P42/nmc tetragonal Hf0.5Zr0.5O2, Ga on 6.25% of cation sites, compensating O vacancies on 1.56% of O sites, stress-free, one quasi-random Hf15Zr15Ga2O63 cell; DFT (PBEsol) (remark: not checked against measurements); theoretical band gap (counting any defect levels): 4.2 eV
zinc blende Al0.75Sc0.25N with Gd on 12.5% of the cation sites, stress-free, one quasi-random Al30Sc12Gd6N48 cell; HSE06 on r2SCAN+rVV10 geometries (remark: this method missed its lab check; 4f levels left out); theoretical band gap (counting any defect levels): 3.7 eV
monoclinic (P21/c) ZrO2 with Y on 6.25% of the cation sites and Ta on 6.25% of the cation sites, clamped to the polar phase's (001) plane at -2% biaxial strain, in its own lowest orientation, one quasi-random Zr28Y2Ta2O64 cell; DFT-LDA (remark: not checked against measurements); theoretical band gap (counting any defect levels): 3.5 eV
P42/nmc tetragonal HfO2, Sc on 12.5% of cation sites, compensating O vacancies on 3.12% of O sites, stress-free, one quasi-random Hf28Sc4O62 cell; DFT (PBEsol) (remark: not checked against measurements; the tetragonal cell is distorted, and is tetragonal only on average); theoretical band gap (counting any defect levels): 4.3 eV
perovskite SrTiO3 with 1 Zr for Ti in 4 formula units, (110) film at 0% biaxial strain, space group P1; HSE06 on r2SCAN+rVV10 geometries (remark: not checked against measurements; for one orientation of the dopants); theoretical band gap: 3.9 eV
(La, Ta) co-doped rutile TiO2 with 1 La and 1 Ta on Ti sites in 8 formula units, lowest arrangement found, stress-free, space group P1; DD-PBE0 on r2SCAN+rVV10 geometries (remark: not checked against measurements; the rutile cell is partly reconstructed); theoretical band gap: 4.2 eV
rutile TiO2/ZrO2 (001) superlattice, 7 and 1 cation planes in turn, stress-free, space group Pmna; DFT (PBEsol) (remark: not checked against measurements); theoretical band gap: 2.0 eV
rhombohedral cadmium hafnium oxide CdHfO3 (#161); DD-PBE0 on r2SCAN+rVV10 geometries; theoretical band gap: 4.3 eV
polar orthorhombic (Pca21) ZrO2 with Al on 6.25% of the cation sites and compensating vacancies on 1.56% of the O sites, (001) film at 0% biaxial strain, one quasi-random Zr30Al2O63 cell, lowest unconstrained path found for polarization reversal in 32 formula units; HSE06 on r2SCAN+rVV10 geometries; theoretical band gap (at the transition state): 5.1 eV
rutile-type TiO2 with 1 Hf substituted for Ti per 8 formula units, (101) film clamped to the lattice of MoO2, space group P1; HSE06 on r2SCAN+rVV10 geometries (remark: not checked against measurements; for one orientation of the dopants); theoretical band gap: 3.7 eV
rutile TiO2 with 2 Ti replaced by Al and 1 oxygen vacancy in a supercell of 16 formula units, lowest arrangement found, (110) film at -1% biaxial strain, space group Fmm2; HSE06 on r2SCAN+rVV10 geometries (remark: not checked against measurements; the rutile cell can't hold a distortion that may lower it; for one orientation of the dopants); theoretical band gap: 3.5 eV
monoclinic (P21/c) ZrO2 with N on 3.12% of the anion sites and compensating vacancies on 1.56% of the O sites, stress-free, Zr32O61N2 cell; HSE06 on r2SCAN+rVV10 geometries (remark: not checked against measurements); theoretical band gap (counting any defect levels): 4.8 eV
layered hexagonal (held flat) AlN with Yb on 25% of the cation sites, stress-free, one quasi-random Al36Yb12N48 cell; DFT-LDA (remark: the same calculation in HSE06 missed its lab check; 4f levels left out); theoretical band gap (counting any defect levels): 1.8 eV
zincblende AlN with 16.7% Y cation substitution, stress-free, one quasi-random Al40Y8N48 cell; r2SCAN meta-GGA (remark: the same calculation in HSE06 missed its lab check); theoretical band gap (counting any defect levels): 3.4 eV
polar orthorhombic (Pca21) ZrO2 with Ti on 6.25% of the cation sites, (001) film at -1% biaxial strain, one quasi-random Zr30Ti2O64 cell, uniform polarization reversal through the tetragonal structure; HSE06 on r2SCAN+rVV10 geometries; theoretical band gap (at the transition state): 4.8 eV
polar orthorhombic (Pca21) Hf0.5Zr0.5O2 with La on 6.25% of the cation sites and compensating vacancies on 1.56% of the O sites, (001) film at +1% biaxial strain, one quasi-random Hf15Zr15La2O63 cell, uniform polarization reversal through the tetragonal structure; HSE06 on r2SCAN+rVV10 geometries (remark: the tetragonal structure is no minimum here, so the path may pass by others); theoretical band gap (at the transition state): 5.0 eV
Pca2₁ HfO2, (011) film at +3% biaxial strain, uniform polarization reversal with the polar and spacer layers swapping roles; HSE06 on r2SCAN+rVV10 geometries; theoretical band gap (at the transition state): 6.8 eV
V-doped m-Hf0.5Zr0.5O2 (space group P21/c), 12.5% V and 3.12% charge-compensating vacancies on the cation sites, stress-free, one quasi-random Zr14Hf13V4O64 cell; HSE06 on r2SCAN+rVV10 geometries (remark: not checked against measurements); theoretical band gap (counting any defect levels): 3.5 eV
wurtzite ZnO with Mg on 33.3% of the cation sites, (0001) film at -2% biaxial strain, one quasi-random Zn32Mg16O48 cell, uniform polarization reversal through the layered hexagonal structure; HSE06 on r2SCAN+rVV10 geometries; theoretical band gap (at the transition state): 3.5 eV
polar orthorhombic (Pca21) Hf0.5Zr0.5O2, (001) film at -2% biaxial strain, one quasi-random Hf16Zr16O64 cell, lowest unconstrained path found for polarization reversal in 32 formula units; HSE06 on r2SCAN+rVV10 geometries; theoretical band gap (at the transition state): 5.7 eV
AbA BaB AbA configuration of a WSe2/MoSe2/WSe2 heterostack (bottom → top), sites lettered from the bottom, anions in capitals, strained to a common lattice; optB86b-vdW (remark: not checked against measurements); theoretical band gap: 1.1 eV
a parallel bilayer of GaSe-type AlTe on InSe in AbbA CaaC stacking, sites lettered from the bottom, anions in capitals, strained to a common lattice; rev-vdW-DF2 (remark: not checked against measurements); theoretical band gap: 1.0 eV
polar orthorhombic (Pca2_1) HfO2, Y on 3.12% of cation sites, Sc on 3.12% of cation sites, compensating O vacancies on 1.56% of O sites, stress-free, one quasi-random Hf30YScO63 cell, uniform polarization reversal through the tetragonal structure; HSE06 on r2SCAN+rVV10 geometries; theoretical band gap (at the transition state): 5.6 eV
orthorhombic LaYO3 (#62); DD-PBE0 on r2SCAN+rVV10 geometries; theoretical band gap: 6.8 eV